Computed values

Q: What does r2SCAN meta-GGA give for PbTaNO2 (P4/mmm)?
A: The Debye temperature from elastic constants is 463.4 K.